First-principles data

Within r²SCAN+SOC, HfTaNb₄N₆ [No. 187] is found to have a DOS within ~0.4 eV of EF of 0.230 states/eV per atom.